{"formula": "VBrF2", "sg": "I4_1/amd, No. 141", "xc": "r2SCAN+U+rVV10", "maximum local moment m_max [μB]": 1.52, "J_s [T]": 0.29, "energy change from FM to the most stable non-FM ordering [meV per magnetic atom]": 6.2}
{"formula": "Tl4Fe3Cl12", "sg": "I4/m, No. 87", "xc": "r2SCAN+U+rVV10", "maximum local moment m_max [μB]": 3.96, "J_s [T]": 0.00, "energy change from FM to the most stable non-FM ordering [meV per magnetic atom]": -141.2}
{"formula": "La2Co7", "sg": "R-3m, No. 166", "xc": "DFT (PBE)", "maximum local moment m_max [μB]": 1.56, "J_s [T]": 0.71, "absolute spin polarisation at the Fermi level [%]": 76, "energy change from FM to the most stable non-FM ordering [meV per magnetic atom]": 44, "observed": "La2Co7 (P63/mmc): saturation moment per atom = 0.733 μB"}
{"formula": "Sc3Co2Cd", "sg": "P4/mmm, No. 123", "xc": "DFT (r2SCAN)", "maximum local moment m_max [μB]": 1.34, "J_s [T]": 0.00, "absolute spin polarisation at the Fermi level [%]": 0.0, "energy change from FM to the most stable non-FM ordering [meV per magnetic atom]": -10}
{"formula": "HgFe2VO6", "sg": "P-1", "xc": "r2SCAN+U", "maximum local moment m_max [μB]": 3.88, "J_s [T]": 0.00, "energy change from FM to the most stable non-FM ordering [meV per magnetic atom]": -124}
{"formula": "BaUAu4Si4", "sg": "P4/mmm, No. 123", "xc": "DFT (PBE)", "maximum local moment m_max [μB]": 2.45, "J_s [T]": 0.00, "absolute spin polarisation at the Fermi level [%]": 0.0, "energy change from FM to the most stable non-FM ordering [meV per magnetic atom]": -64}
{"formula": "Ni6Sb2O11", "sg": "P-1, No. 2", "xc": "r2SCAN+U", "maximum local moment m_max [μB]": 1.67, "J_s [T]": 0.00, "energy change from FM to the most stable non-FM ordering [meV per magnetic atom]": -45}
{"formula": "MnTaO3F", "sg": "Pc", "xc": "r2SCAN+U", "maximum local moment m_max [μB]": 4.14, "J_s [T]": 0.00, "energy change from FM to the most stable non-FM ordering [meV per magnetic atom]": -13}